{"formula": "Ir (001) in contact with Nb₂O₅ (100)", "xc": "r2SCAN+rVV10", "remark": "this method failed a lab check: a work of adhesion's change between two substrates", "work of separation [J/m²]": 1.80, "work of adhesion (at most twice the metal's surface energy) [J/m²]": 1.80, "contact angle [degrees]": 120}
{"formula": "NaSr₂CuTi₂Ta₂O₁₂", "sg": "P4₂/n, #86", "xc": "r2SCAN", "strain at the best match to Si(001) that keeps its symmetry [%]": 0.4, "smallest cell that fits Si(001) within 2% [Å²]": 59, "strain at the best simple match to Si(001) that keeps its symmetry [%]": 0.4, "strain at the best simple match to Si(001) [%]": 0.4}
{"formula": "ScNbO₄ (110) (P2/c)/ZnWO₄ (110) (P2/c), fit 4", "xc": "r2SCAN+rVV10 with HSE06 band edges", "valence offset (film less substrate) [eV]": 0.0798, "conduction offset (film less substrate) [eV]": 0.868}
{"formula": "BAs (110) (F-43m) with a Ti (10-10) (P6₃/mmc) overlayer, fit 3", "xc": "r2SCAN+rVV10", "shortest distance across [Å]": 2.13, "interface dipole [eV]": -0.574}
{"formula": "TaC (100) (Fm-3m) with a Ti₅Se₄ (110) (I4/m) overlayer", "xc": "r2SCAN+rVV10", "work of separation [J/m²]": 1.08, "shortest distance across [Å]": 2.16, "contact potential [eV]": 0.117}
{"formula": "Ta6CoB2", "sg": "P-62m", "xc": "r2SCAN", "density [g/cm³]": 14.90, "energy above competing phases [meV/atom]": 238, "cohesive energy [eV/atom]": 7.44, "states at Fermi level [per eV per atom]": 0.40}
{"formula": "Fm-3m CsF(100) on I-42d ZnSnAs2(100)", "xc": "r2SCAN+rVV10", "work of separation [J/m²]": 0.447, "shortest distance across [Å]": 2.07, "interface dipole [eV]": -2.38}
{"formula": "P-3m1 SnS2(0001) on Pmn21 Cu2HgSiS4(010)", "xc": "r2SCAN+rVV10 with HSE06 band edges", "valence offset (film less substrate) [eV]": -1.24, "conduction offset (film less substrate) [eV]": -0.598}
{"formula": "LiI (100) (Fm-3m)/InAs (100) (F-43m)", "xc": "r2SCAN+rVV10 with HSE06 band edges", "valence offset (film less substrate) [eV]": -1.70, "conduction offset (film less substrate) [eV]": 2.97}
{"formula": "F-43m ZnSe(110) on I-42d CuGaSe2(101), fit 2", "xc": "r2SCAN+rVV10 with HSE06 band edges", "valence offset (film less substrate) [eV]": -0.574, "conduction offset (film less substrate) [eV]": 0.404, "measured": "the interface of ZnSe with CuGaSe2 (chalcopyrite): valence band offset 0.6 eV (in size, XPS)"}
{"formula": "P63mc CdS(10-10) on R-3m RbLuS2(0001)", "xc": "r2SCAN+rVV10 with HSE06 band edges", "valence offset (film less substrate) [eV]": -2.30, "conduction offset (film less substrate) [eV]": -3.35}
{"formula": "ZnS (100) (F-43m) with an Ir (100) (Fm-3m) overlayer, fit 2", "xc": "r2SCAN+rVV10", "remark": "this method failed a lab check: work of separation", "work of separation [J/m²]": 2.83}
{"formula": "HfO₂ (10-1) (P2₁/c) with a TiSi (210) (Pnma) overlayer, fit 2", "xc": "r2SCAN+rVV10", "shortest distance across [Å]": 1.79, "interface dipole [eV]": 0.960}
{"formula": "InBO₃ (10-11) (R-3c) with a CuBS₂ (101) (I-42d) overlayer", "xc": "r2SCAN+rVV10", "work of separation [J/m²]": 1.27, "shortest distance across [Å]": 1.34, "interface dipole [eV]": 1.31}
{"formula": "Cr₃Si", "sg": "Pm-3n, #223", "case": "ISPIN = 1", "xc": "r2SCAN", "bulk modulus [GPa]": 269}
{"formula": "Fm-3m SrF2(111) on Pm-3m BaSnO3(100), fit 3", "xc": "r2SCAN+rVV10", "work of separation [J/m²]": 0.747, "shortest distance across [Å]": 2.10, "interface dipole [eV]": -0.291}
{"formula": "Al₂WO₆", "sg": "P4₂/mnm, #136", "xc": "r2SCAN", "shear modulus [GPa]": 144, "Young's modulus [GPa]": 361}
{"formula": "Ti₅Si₃ (0001) (P6₃/mcm) with a Mo (111) (Im-3m) overlayer", "xc": "r2SCAN+rVV10", "work of separation [J/m²]": 5.22, "shortest distance across [Å]": 2.52, "contact potential [eV]": 1.10}
{"formula": "Os (0001) in contact with N-terminated tungsten carbide-type TaN (10−12)", "xc": "r2SCAN+rVV10", "work of separation [J/m²]": 3.08, "work of adhesion (at most twice the metal's surface energy) [J/m²]": 3.08, "contact angle [degrees]": 98.9, "spacing [Å]": 1.66}
{"formula": "junction between Si₀.₆₈₇₅Ge₀.₃₁₂₅ and Si₀.₈₄₃₇₅Ge₀.₁₅₆₂₅, (001) orientation, at the in-plane lattice constant of Si", "xc": "HSE06 + spin-orbit coupling", "electron barrier from the first layer into the second [eV]": -0.0578, "hole barrier from the first layer into the second [eV]": 0.163, "calculated first layer's gap [eV]": 0.896, "calculated second layer's gap [eV]": 1.00}
{"formula": "CdF₂ (111) (Fm-3m)/Rb₂Se (111) (Fm-3m)", "xc": "r2SCAN+rVV10 with HSE06 band edges", "valence offset (film less substrate) [eV]": -4.93, "conduction offset (film less substrate) [eV]": -2.33}
{"formula": "Ta2Cr3Ge", "sg": "Cmcm", "xc": "r2SCAN", "shear modulus [GPa]": 129, "Young's modulus [GPa]": 329}
{"formula": "RbLaO₂ (0001) (R-3m) with a MgO₂H₂ (0001) (P-3m1) overlayer", "xc": "r2SCAN+rVV10", "work of separation [J/m²]": 0.180, "shortest distance across [Å]": 2.46, "interface dipole [eV]": -0.529}
{"formula": "Ia-3d Gd3Ga5O12(110) on I-42d CuGaSe2(101)", "xc": "r2SCAN+rVV10", "work of separation [J/m²]": 1.14, "shortest distance across [Å]": 1.82, "interface dipole [eV]": -1.38}
{"formula": "Y3NiAl3Si2", "sg": "P-62m", "xc": "r2SCAN", "energy of formation [eV per atom]": -0.76}
{"formula": "R3m ZrCl2(0001) on P42/mmc PtS(100)", "xc": "r2SCAN+rVV10 with HSE06 band edges", "valence offset (film less substrate) [eV]": -0.444, "conduction offset (film less substrate) [eV]": -0.643}
{"formula": "GaN (11-20) (P6₃mc) with a TbZn (110) (Pm-3m) overlayer", "xc": "r2SCAN+rVV10", "remark": "this method failed a lab check: work of separation", "work of separation [J/m²]": 2.27}
{"formula": "CsF (110) (Fm-3m)/Ca₂SnO₄ (010) (Pbam)", "xc": "r2SCAN+rVV10 with HSE06 band edges", "valence offset (film less substrate) [eV]": -2.15, "conduction offset (film less substrate) [eV]": 0.717}
{"formula": "I4/mmm Sr2TiO4(001) on C2/c Ta2O5(110)", "xc": "r2SCAN+rVV10", "work of separation [J/m²]": 1.61, "shortest distance across [Å]": 1.93, "interface dipole [eV]": -3.01}
{"formula": "P63/mcm Ta5N6(0001) on P-31m CaSb2O6(11-20), fit 3", "xc": "r2SCAN+rVV10", "shortest distance across [Å]": 2.02, "interface dipole [eV]": -0.430}
{"formula": "film of Au (100) (Fm-3m) on SrSe (100) (Fm-3m)", "xc": "r2SCAN+rVV10 with HSE06 band edges", "remark": "this method failed a lab check: a barrier's change between two metals on one substrate", "electron barrier [eV]": 1.25, "hole barrier [eV]": 1.69}
{"formula": "Ta₂SiC", "sg": "P6₃/mmc, #194", "xc": "r2SCAN+rVV10", "work of adhesion to Al(001) by r2SCAN+rVV10 [J/m²]": 1.88, "energy of the interface with Al(001) by r2SCAN+rVV10 [J/m²]": 1.72, "wetting ratio with Al(001) by r2SCAN+rVV10": 0.77}